DFT results

optB88-vdW run on ordered Sn0.25Ge0.75 (R3m, rhombohedral), at 1.5 gigapascals finished: density of states within about 0.2 eV of the Fermi energy = 0.049 states/eV per atom
r²SCAN run on cesium tetrafluoroaurate (P4/mmm, tetragonal) finished: density of states within about 0.2 eV of the Fermi energy = 0.155 states/eV per atom
SCAN+rVV10 run on AuCuFe2O4 (P-6m2, hexagonal) finished: density of states within about 0.2 eV of the Fermi energy = 0.366 states/eV per atom, DOS spin polarization near E_F = -61.75 %, maximum local spin moment = 4.093 μB
SG4 run on ZrTa2Al4 (I4/mmm, tetragonal) finished: density of states within about 0.2 eV of the Fermi energy = 0.320 states/eV per atom
TM run on L12 Ni3Sn (Pm-3m) finished: density of states within about 0.2 eV of the Fermi energy = 0.695 states/eV per atom, mean Fermi speed = 1.475 10⁵ m/s
LAK run on Sc4Ru2NiGa (R-3m, rhombohedral) finished: density of states within about 0.2 eV of the Fermi energy = 0.391 states/eV per atom
HSE run on In3PSb2 (Cm, monoclinic) (remark: doubtful: the cells may differ in a second way, such as a distortion that only some of them made, so their differences needn't come from the stated change) finished: density of states within about 0.2 eV of the Fermi energy = 0.267 states/eV per atom
MS-B86bl run on Mn2RuGa (P4/mmm) (remark: not the ground state) finished: density of states within about 0.2 eV of the Fermi energy = 0.964 states/eV per atom, mean Fermi speed = 2.899 10⁵ m/s, DOS spin polarization near E_F = -19.87 %, maximum local spin moment = 2.717 μB